Simulation summary

HSE12 predicts that CaAl2S4 [P-42m] (remark: without LO-TO splitting) has a maximum zone-center phonon frequency (no LO-TO splitting) of 506 cm-1.

DFT-HSE06 gives KAlH<sub>2</sub> [Cmcm] a density of 1.446 g/cm³, an average nearest-neighbor distance of 1.944 Å, an a of 5.464 Å, a b-axis lattice constant of 12.27 Å, a lattice constant c of 4.664 Å and a mean distance d<sub>avg</sub> of the 6 nearest atoms from the K site of 2.776 Å.

DFT-HSE06 predicts that CdHg3Te2Se2 [C2] (remark: doubtful: it includes the strain energy of another functional's geometry) has a mixing enthalpy with respect to I-42m CdHg<sub>3</sub>Se<sub>4</sub> and I-42m CdHg<sub>3</sub>Te<sub>4</sub> of 6.997 meV/atom.

DFT-PBEsol gives Rb<sub>3</sub>LiI<sub>8</sub> [Cm] a volume per atom of 45.1 A^3/atom.